We ran HSE06 on a nitrogen dangling bond with two Al neighbours and one Ga neighbour plus an added F atom, near the interface of Si₃N₄ grown on the polar faces of Al₀.₂₅Ga₀.₇₅N (1.0 Å from the Si₃N₄/N-face Al₀.₂₅Ga₀.₇₅N(000-1) interface (interface 2), on the Al₀.₂₅Ga₀.₇₅N side) (remark: one site in one model; the passivant doesn't stay bonded at the defect; the defect moves or rebonds away from this site; its depth differs with its charge; this method missed its lab check) and found that its isotropic hyperfine coupling constant A_iso of the 14N nucleus with the most spin density, charge state -1 is 25.9 MHz.
When a Ga vacancy near the interface of SiO2 on the polar faces of GaN (0.6 Å into the GaN from interface 1, the Ga face, (0001), of GaN against SiO2, at a site bonded to 3 N + 1 O) is calculated with HSE06 (remark: one site in one model; this method missed its lab check), the isotropic hyperfine coupling constant A_iso of the 14N nucleus with the most spin density, charge state -2 is 36.1 MHz.
We ran HSE06 on N-on-O substitution close to the Al₂O₃/Al₀.₂₅Ga₀.₇₅N(0001) heterointerface (interface 2 between Al₀.₂₅Ga₀.₇₅N (N face, (000-1)) and amorphous Al₂O₃, 2.9 Å into the Al₂O₃, 3 Al nearest neighbours) (remark: one site in one model; this method missed its lab check) and found that its isotropic hyperfine coupling constant A_iso of the 14N nucleus with the most spin density, charge state 0 is 31.4 MHz.
We ran HSE06 on an O vacancy with 2 N in place of 2 O beside it near the interface of Al2O3 on cation-terminated In0.5Ga0.5As(001) (distance into In₀.₅Ga₀.₅As from interface 1: 0.1 Å (upper cation-terminated (001) face of In₀.₅Ga₀.₅As, Al₂O₃ overlayer)) (remark: one site in one model; this method missed its lab check) and found that its isotropic hyperfine coupling constant A_iso of the 14N nucleus with the most spin density, charge state -1 is 32.8 MHz.